First-principles data

## BaPdAg2 [R-3m], (11-20) surface, 6.9 Å film
DFT-LDA results
average DOS within approximately ±0.2 eV of the Fermi level: 0.573 states/eV per atom

## ScRu4Sn3 [I4/mmm], (100) surface, 11.2 Å film
HSE results
average DOS within approximately ±0.2 eV of the Fermi level: 0.280 states/eV per atom

## Ta3W(0001) surface [R-3m], 5.6 Å thick layer
r²SCAN results
average DOS within approximately ±0.2 eV of the Fermi level: 0.977 states/eV per atom

## Sc5IrZn4(110) surface [P4/mmm], 9.3 Å thick layer
BLYP results
average DOS within approximately ±0.2 eV of the Fermi level: 0.944 states/eV per atom